Computed values

According to DFT (r2SCAN), Ti2CrIr2NiGa2 [No. 115] (remark: doubtful) has a theoretical bandgap energy of 0.0 eV.
At the HSE06+D3(BJ) level, ZrTeSe4 [No. 12] shows a theoretical bandgap energy of 0.8 eV.
According to HISS, PdPt3Si4 [No. 9] has a theoretical bandgap energy of 0.0 eV.
At the DFT (PBEsol) level, MnOs6Ga [No. 187] (on the lattice of MnNi6Ga) shows a theoretical bandgap energy of 0.0 eV.